Computed values

[r2SCAN meta-GGA] TiV3C2As2 (P3m1): cell volume per atom = 12.1 A^3/atom
[r2SCAN meta-GGA] Zr11Ga5 (Amm2, #38): density = 6.78 g cm⁻³, formation energy ΔE_cp relative to the most competing phases = 67 meV/atom, cohesion energy = 5.23 eV per atom, DOS at the Fermi level = 0.89 per eV per atom